DFT results

Task: estimate the DFT (r2SCAN) result for rhombohedral ordered MgS₀.₅Te₀.₅ in R3m (remark: without LO-TO splitting).
Answer: ω_max(Γ) 349 1/cm

Q: What does DFT (PBEsol) give for tetragonal Cd₃SnZn₂ in P4/mmm (remark: doubtful)?
A: The density of states within about 0.2 eV of the Fermi energy is 0.371 states/eV per atom.

Task: estimate the DFT (r2SCAN) result for tetragonal ordered Cd₀.₂₅Zn₀.₇₅O in P-4m2.
Answer: m_e* 0.13 m₀

Q: What does DFT (PBEsol) give for CsCl-type AlY?
A: The density of states within about 0.4 eV of the Fermi energy is 0.427 states/eV per atom.